Crystal & Space group & Case & Method & Remark & Surface energy [J m⁻²] \\
\hline
Pt5B2 & C2/c & (001) surface, 11.4 Å film & DFT (LDA) & doubtful: it includes the strain energy of another functional's geometry & 2.19 \\
tetragonal CsLiI$_2$ (cesium lithium iodide) & P4/nmm & (100) facet, 11.0 Å thick layer & r2SCAN+rVV10 & doubtful: it includes the strain energy of another functional's geometry & 0.19 \\
Ca2IrPdZn & Imm2 & (100) surface, 8.3 Å film & DFT (r2SCAN) & - & 1.14 \\
tetragonal Ir-Rh compound Ir$_2$Rh (001) & I4/mmm & 11.4 Å thick layer & DFT (r2SCAN) & - & 3.18 \\
hexagonal Co-Ni-Cu compound CoNiCu$_2$ (11-20) & P-6m2 & 6.2 Å thick layer & DFT (PBEsol) & - & 2.34 \\
PtNi2Si3 & R3m & (11-20) surface, 5.6 Å film & MS0 & doubtful: it includes the strain energy of another functional's geometry & 1.67 \\
tetragonal MnN (manganese nitride) & I4/m & (101) facet, 8.3 Å thick layer & MACE-MPA-0 (machine-learned potential) & - & 0.86 \\
SrMg2Sn2 & P4/nmm & (100) surface, 7.1 Å film & DFT (PBEsol) & - & 0.64 \\
cubic Cs2CeI6 (111) & Fm-3m, No. 225 & 20.3 Å film & DFT (PBEsol) & - & 0.05 \\
monoclinic TiSi$_3$C$_4$ (010) & Cm & 6.3 Å thick layer & hybrid DFT (HSE06) & - & 2.27 \\
cubic Pd-In compound PdIn$_2$ (111) & Fm-3m & 7.3 Å thick layer & DFT (r2SCAN) & - & 0.82 \\
cubic Y-Fe-Ga compound Y$_3$Fe$_4$Ga$_4$ (001) & I-43m & 3.6 Å thick layer & DFT (r2SCAN) & doubtful: it includes the strain energy of another functional's geometry & 1.38 \\
InGaTe3 & Cc & (010) surface, 12.8 Å film & hybrid DFT (HSE06) & - & 0.24 \\
monoclinic Sc$_2$S$_3$ (scandium sulfide) & C2/c & (010) facet, 21.7 Å thick layer & WC & doubtful: it includes the strain energy of another functional's geometry & 0.52 \\
trigonal PdPtGe (palladium platinum germanide) & P3m1 & (11-20) facet, 4.1 Å thick layer & DFT (PBEsol) & - & 1.49 \\
tetragonal Hf-Nb-Mn compound HfNbMn$_2$ (110) & P4/mmm & 6.5 Å thick layer & DFT (PBEsol) & - & 2.62 \\